* Rh2PdZn3 (P4/mmm): hybrid DFT (HSE06) calculated bandgap energy 0.00 eV
* (001)-oriented VPt5Ni6 surface (Immm, no. 71), film 11.3 angstroms in thickness: DFT (r2SCAN) DOS within ~0.2 eV of EF 1.434 states/eV per atom